Calculated properties

We ran PBEsol on a neutral vacant Te site (VTe) (site 3 of 3) in Pb6SnSe4Te3 (Cm) (pure-element reservoirs, 42-atom supercell) and found that its energy of formation is 2.06 eV.

We ran PBEsol on a (110) film of CV2 (about 7 Å thick, with Cr for the outermost V) and found that its average nearest-neighbour interatomic distance is 1.920 angstrom, its thickness excluding van der Waals radii is 5.704 angstrom and its substituent–host NN distance in the slab is 1.853 angstrom.

When the (010) face of ZrTiMo2C4 (C2/m) (film thickness 4.6 Å) is calculated with PBEsol, the surface energy γ is 3.19 J m⁻².

We ran PBEsol on a neutral O vacancy (next to 2 Si) in HfSnSi2O8 (Cmmm) (24-atom cell, from the pure elements) and found that its energy of formation is 6.15 eV.